## strontium gold germanide (SrAu3Ge2) in C2/m
r2SCAN results
Au 5d PDOS per atom integrated over occupied states: 9.7
Au 5d-band center vs. EF (occupied states): -4.74 eV
Ge 4s PDOS per atom integrated over occupied states: 1.6
Ge 4s-band center vs. EF (occupied states): -8.80 eV
Ge 4p PDOS per atom integrated over occupied states: 3.2
Ge 4p-band center vs. EF (occupied states): -3.39 eV